First-principles data

the gas-phase ligand exchange Cu(iPr-amd) + SiH3N(CH3)2 → Cu(N(CH3)2) + SiH3N(C(CH3)(NCH(CH3)2))(CH(CH3)2) (iPr-amd: N,N'-diisopropylacetamidinate) was studied in ωB97X-D3(BJ), where its S(TS) − ΣS(isolated starting reactants) at 298 K and 1 bar for step 1 of 2 on the singlet path equals -224.2 J/(mol K) and its zero-point energy contribution to the transition-state enthalpy relative to the separated reactants (singlet pathway, step 1 of 2) equals 10.9 kJ/mol.
the gas-phase abstraction MoO2I2 + H → MoO2I + HI was studied in ωB97X-D3(BJ), where its transition-state entropy at 298 K and 1 bar (relative to the separated reactants, doublet path) equals -102.0 J/(mol K) and its zero-point contribution to the transition-state enthalpy (relative to the separated reactants, doublet path) equals 11.6 kJ/mol.
the gas-phase exchange reaction of cobalt acetylacetonate, Co(acac)2, with AlH<sub>3</sub> yielding CoH(acac) and AlH<sub>2</sub>(acac) (acac: acetylacetonate) was studied in ωB97X-D3(BJ), where its transition-state entropy at 298 K and 1 bar (relative to the separated reactants, quartet path, step 2 of 2) equals -158.6 J/(mol K) and its zero-point contribution to the transition-state enthalpy (relative to the separated reactants, quartet path, step 2 of 2) equals 14.5 kJ/mol.
Within ωB97X-D3(BJ), the addition channel of the gas-phase MoOF<sub>4</sub> + BH<sub>3</sub> reaction leading to MoH(BH<sub>2</sub>O)F<sub>4</sub> is found to have a S(TS) − ΣS(isolated starting reactants) at 298 K and 1 bar for step 1 of 2 on the singlet path of -132.1 J/(mol K) and a zero-point energy contribution to the transition-state enthalpy relative to the separated reactants (singlet pathway, step 1 of 2) of 11.0 kJ/mol.
the gas-phase protolysis Mo(CH2CHCH2)Cp(CO)2 + HI → MoCpI(CO)2 + CH3CHCH2 was studied in ωB97X-D3(BJ), where its transition-state entropy at 298 K and 1 bar (relative to the separated reactants, singlet path) equals -148.6 J/(mol K) and its zero-point contribution to the transition-state enthalpy (relative to the separated reactants, singlet path) equals 1.1 kJ/mol.
Within ωB97X-D3(BJ), the gas-phase ligand exchange TiI4 + Al(C2H5)3 → Ti(C2H5)I3 + Al(C2H5)2I is found to have a S(TS) − ΣS(isolated starting reactants) at 298 K and 1 bar for step 2 of 2 on the singlet path of -188.1 J/(mol K) and a zero-point energy contribution to the transition-state enthalpy relative to the separated reactants (singlet pathway, step 2 of 2) of 4.9 kJ/mol.
the gas-phase reaction WF6 + Si(NH2)4 → W(NH2)F5 + SiF(NH2)3 (second reactant: a molecular model of an amino group; surface modeled: silicon nitride) was studied in ωB97X-D3(BJ), where its transition-state entropy at 298 K and 1 bar (relative to the separated reactants, singlet path) equals -177.1 J/(mol K) and its zero-point contribution to the transition-state enthalpy (relative to the separated reactants, singlet path) equals 12.3 kJ/mol.
Within ωB97X-D3(BJ), the gas-phase oxidative addition Ir(EtCp) + CH4 → IrH(EtCp)(CH3) is found to have a S(TS) − ΣS(isolated starting reactants) at 298 K and 1 bar for step 2 of 2 on the singlet path of -155.1 J/(mol K) and a zero-point energy contribution to the transition-state enthalpy relative to the separated reactants (singlet pathway, step 2 of 2) of -0.6 kJ/mol.
Within ωB97X-D3(BJ), the gas-phase reaction RuCp2 + Si(OH)3(Si(OH)3) → Ru(Si(OH)3)Cp + Si(OH)3(cyclo[CHCHCHCHCH]) (second reactant: a molecular model of an oxygen vacancy, which is an Si-Si bond; surface modeled: silica) is found to have a S(TS) − ΣS(isolated starting reactants) at 298 K and 1 bar for step 2 of 2 on the singlet path of -210.4 J/(mol K) and a zero-point energy contribution to the transition-state enthalpy relative to the separated reactants (singlet pathway, step 2 of 2) of 7.7 kJ/mol.
Within ωB97X-D3(BJ), the gas-phase reaction Si(OCH3)3(CH2CH2CH3) + cyclo[OSiH2OSiH2OSiH2] → Si(OCH3)2(CH2CH2CH3)(OSiH2OSiH2OSiH2OCH3) (second reactant: a molecular model of a siloxane ring of three Si; surface modeled: silica) is found to have a S(TS) − ΣS(isolated starting reactants) at 298 K and 1 bar for step 2 of 2 on the singlet path of -223.3 J/(mol K) and a zero-point energy contribution to the transition-state enthalpy relative to the separated reactants (singlet pathway, step 2 of 2) of 9.9 kJ/mol.
the gas-phase ligand exchange Rh(C2H4)2Cp + Al(CH3)3 → Rh(C2H4)2(CH3) + Al(CH3)2Cp was studied in ωB97X-D3(BJ), where its S(TS) − ΣS(isolated starting reactants) at 298 K and 1 bar for step 2 of 2 on the singlet path equals -217.4 J/(mol K) and its zero-point energy contribution to the transition-state enthalpy relative to the separated reactants (singlet pathway, step 2 of 2) equals 8.4 kJ/mol.
gas-phase ligand exchange between MoF6 and AlCl3 to form MoClF5 and AlCl2F was studied in ωB97X-D3(BJ) (ωB97X-V for some structures), where its S(TS) − ΣS(isolated starting reactants) at 298 K and 1 bar for step 1 of 2 on the singlet path equals -149.4 J/(mol K) and its zero-point energy contribution to the transition-state enthalpy relative to the separated reactants (singlet pathway, step 1 of 2) equals 3.9 kJ/mol.